| compound | symmetry | functional | theoretical energy band gap [eV] |
|---|---|---|---|
| rhombohedral MgMnS$_{2}$ | R3m, #160 | HSE06 | 3.62 |
| NaCrPu2N4 | Cmcm | HSE06 | 0.00 |